crystal  space group  method  ΔH_f [eV/atom]
RbCsS  R-3m, No. 166  mBEEF  -1.20